Calculated properties

non-crystalline Si-H (24 at.% H, balance Si, density 2.041 g/cm³) by r2SCAN+rVV10 (remark: a learned potential made the glass; this method failed its lab check; its conductivities tend to be low) → Allen-Feldman thermal conductivity at 300 K 0.560 W/(m K), thermal diffusivity at 300 K 0.340 mm²/s